Computed values

[HSE06] sinoite (disilicon dinitride oxide), copper at the silicon position, charge 0, spin 3/2, about C1 symmetry, nucleus: N with 2 Si at 1.75 to 1.77 Å and 1 Cu at 1.89 Å, 1.89 Å from the atom with the most spin: ¹⁴N isotropic hyperfine coupling constant = 22.5 MHz, nitrogen-14 anisotropic hyperfine parameter (A∥ − a)/2 = 10.3 MHz, ¹⁴N NQCC = 3.63 MHz, quadrupole asymmetry parameter = 0.06, net spin within the atom's Voronoi cell = 0.883 electrons, s-projected spin magnetization within the atom's PAW sphere = 0.033 electrons
[binary-encounter-Bethe (BEB) theory on Hartree-Fock orbitals with an ωB97M-V threshold] gaseous Fe(OH), name: hydroxoiron (remark: not checked against measurements; Hartree-Fock's electronic state may differ from DFT's; a ground state's spin is unsure): total electron-impact ionization cross section at 8 eV = 0.0877 Å², total electron-impact ionization cross section at 10 eV = 0.482 Å², total electron-impact ionization cross section at 12 eV = 0.816 Å², total electron-impact ionization cross section at 15 eV = 1.51 Å², total electron-impact ionization cross section at 20 eV = 2.55 Å², total electron-impact ionization cross section at 30 eV = 3.97 Å²
[PBEsol ΔSCF on r2SCAN+rVV10 geometries] bare, unpassivated (110) RuAl, C atom (bonded to 3 H and C) of intact adsorbed EtCOOH, coverage 1.00 per nm² (remark: its lab check passed, but had no case like this): C 1s core-level binding energy relative to E_F (calibrated against one experimental peak) = 284.59 eV
[r2SCAN+rVV10] V_O near the interfaces of SiO2 on the two polar faces of 4H-SiC, 3.1 Å into the amorphous SiO2 from interface 1, the Si face, (0001), of 4H-SiC against SiO2, total charge 0, reaction: Si-Si + H2O → Si-OH + H-Si (remark: one path at one site in one model; not checked against measurements): reaction energy (negative = exothermic) = -0.88 eV